When a neutral W vacancy in SrW2O6 [C2/m] (27-atom cell, from the pure elements) is calculated with GGA-PBEsol, the formation energy is 0.36 eV.

When a neutral phosphorus-on-iron antisite (P_Fe) in hexagonal MnFeP (27-atom cell, from the pure elements) is calculated with HSE (remark: doubtful: it includes the strain energy of another functional's geometry), the formation energy is 3.62 eV.

When the (11-20) surface of lutetium oxyselenide (Lu2O2Se) [P6_3/mmc, hexagonal] (3.7 Å film) is calculated with GGA-PBEsol, the calculated smallest direct gap is 2.509 eV.

We ran HSE on an oxygen dopant on a nitrogen site (O_N) (site 1 of 3) in InAl5N3P3 [P3m1, trigonal] (1 in 12) and found that its density of states within about 0.4 eV of the Fermi level is 0.106 states/eV per atom.

We ran LDA on a neutral interstitial nitrogen atom (N_i) in intermetallic MgRhCu2 [P4/mmm, tetragonal] (32-atom cell, from the pure elements) (remark: doubtful: it includes the strain energy of another functional's geometry) and found that its formation energy is -0.81 eV.

When Mo substituting for Ti in tetragonal SrTiO3 [I4/mcm] (1 in 8) is calculated with LDA (remark: doubtful), the net spin moment of the cell is 0.444 μB and the largest spin moment on one atom is 0.246 μB.

We ran GGA-PBEsol on the (110) surface of ZrW4Mo5 [P4/mmm] (8.9 Å film) and found that its surface energy is 3.04 J/m².

We ran MVS on the (100) surface of ordered InP0.4As0.6 [I-4m2, tetragonal] (4.2 Å film) and found that its ionization potential is 5.72 eV.

When the (101) surface of intermetallic W2Cr [I4/mmm, tetragonal] (11.6 Å film) is calculated with r²SCAN, the work function is 3.78 eV.

We ran r²SCAN on Li substituting for Cu in Rh3CuAl4 [Pmmm] (1 in 4) and found that its density of states within about 0.4 eV of the Fermi level is 0.337 states/eV per atom.

We ran r2SCAN+D4 on Bi5SbTe8S [Cm, monoclinic] (remark: doubtful: it includes the strain energy of another functional's geometry) and found that its formation energy is -0.25 eV per atom.

We ran HSE on a neutral lanthanum vacancy (V_La) in lanthanum niobate (LaNbO4) [P2/c, monoclinic] (24-atom cell, from the pure elements) (remark: doubtful: it includes the strain energy of another functional's geometry) and found that its formation energy is 14.74 eV.

We ran r²SCAN on Cd2SnSe3S [P1, triclinic] and found that its calculated band gap is 1.29 eV.

We ran r²SCAN on AuGaS2 (gold gallium sulfide) [Cc, monoclinic] and found that its formation energy is -0.54 eV per atom.

We ran HISS on the (100) surface of Y2Ni2Cu3 [C2/m] (8.8 Å film) (remark: doubtful: it includes the strain energy of another functional's geometry) and found that its surface energy is 1.10 J/m².

We ran HSE12 on ordered Sn0.5Si0.5C3 [I-4, tetragonal] and found that its calculated band gap is 2.57 eV.

When the (311) surface of 3C-silver (4.9 Å film) is calculated with mBEEF, the work function is 4.24 eV. In the lab, Ag (Fm-3m) shows a work function of 4.74 eV.

We ran HSE on intermetallic YAu2Ga2 [I4/mmm, tetragonal] and found that its density of states within about 0.4 eV of the Fermi level is 0.396 states/eV per atom.

When a free-standing 2D crystal of ordered GaTe0.5Se0.5 [P3m1, trigonal] (1 layer) is calculated with LDA (remark: doubtful), the electron affinity is 3.88 eV.

When a free-standing 2D crystal of Ta2Se (tantalum selenide) [P4/nmm, tetragonal] (1 layer) is calculated with LDA (remark: doubtful: it includes the strain energy of another functional's geometry), the formation energy is -0.43 eV per atom.

When a neutral C interstitial in Pt9CuIn2 [P4/mmm] (24-atom cell, from the pure elements) is calculated with LDA (remark: doubtful: it includes the strain energy of another functional's geometry), the formation energy is 0.84 eV.

When the (100) surface of Sr2ZnPAs [Cmc2_1, orthorhombic] (8.4 Å film) is calculated with HISS, the electron affinity is 2.17 eV.

When the (001) surface of intermetallic TaNi6Cu5 [P2/m, monoclinic] (6.1 Å film) is calculated with r²SCAN, the mean distance to the nearest neighbour is 2.452 Å, the distance between the film's outermost nuclei is 4.186 Å and the shortest distance between two atoms is 2.442 Å.

We ran vdW-DF2 on a zirconium dopant on a vanadium site (Zr_V) in TaVGe (tantalum vanadium germanide) [Pnma, orthorhombic] (25% Zr) and found that its density of states within about 0.4 eV of the Fermi level is 0.434 states/eV per atom.